DFT results

crystal & case & functional & result \\
\hline
first transition state in the aqueous cleavage of the Si-Si bond of SiHF-Si on an edge of a ten-atom cage cut from silicon and capped with H, as on a (100) face (a cluster model of silicon) by water (helped by NH3) & 3 further explicit waters, etchant at 1 mol/L, associative path; at this point: Si-O forms and H transfer & B3LYP-D4/C-PCM & interatomic distance r(Si-Si) for the bond to the departing group 2.354 Å; imaginary-mode frequency νi (magnitude) 833 cm⁻¹; forming Si–O bond distance 1.988 Å; angle between the incoming and leaving groups at the reaction center 91 deg \\
second intermediate in the aqueous cleavage of the Si-Si bond of Si(SiH3)F2-SiH3 (a cluster model of silicon) by OH⁻ & 2 further explicit waters, etchant at 1 mol/L, associative path; at this point: with the bond broken and a new group on the center & B3LYP-D4/C-PCM & interatomic distance r(Si-Si) for the bond to the departing group 4.102 Å; Si-O bond length (entering group) 1.616 Å; bond angle between the newly attached and departing groups 46 deg \\
the first transition state in the aqueous oxidation of the Si-Si bond of SiH(OH)-Si on an edge of a ten-atom cage cut from silicon and capped with H, as on a (100) face (a cluster model of silicon) by H2O2 with F⁻ & 3 further explicit waters, etchant at 1 mol/L, its parts already together, multistep oxidation; at this point: Si-O forms and 2 H transfers & B3LYP-D4/C-PCM & interatomic distance r(Si-Si) for the bond to the departing group 2.359 Å; imaginary-mode frequency νi (magnitude) 474 cm⁻¹; forming Si–O bond distance 2.087 Å; angle between the incoming and leaving groups at the reaction center 86 deg \\
second intermediate in the aqueous cleavage of the Si-Si bond of Si(OH)3-SiH2PH2 (a cluster model of phosphorus-doped silicon) by OH⁻ & 3 further explicit waters, etchant at 1 mol/L, associative path; at this point: with the bond broken and a new group on the center & B3LYP-D4/C-PCM & interatomic distance r(Si-Si) for the bond to the departing group 4.159 Å \\